{"formula": "LuYO₃", "sg": "P2₁/m, No. 11", "xc": "hybrid DFT (HSE06)", "volume [Å³/atom]": 16.3}
{"formula": "Al₂B₃N₄As", "sg": "Imm2, No. 44", "xc": "DFT (PBEsol)", "elastic Debye temperature [K]": 996.6}
{"formula": "Co4Ir2Ni3", "sg": "C2/m", "xc": "DFT (LDA)", "remark": "doubtful", "volume [Å³/atom]": 10.8}
{"formula": "tetrataenite (NiFe)", "case": "-1.5% uniaxial strain along [100]", "xc": "DFT (r2SCAN)", "magnetic moment [μB/atom]": 1.75, "observed": "unstrained Fe0.5Ni0.5 (alloy, Fm-3m): saturation moment per atom 1.56 μB (single crystal, 300 K, disordered, volume magnetization)"}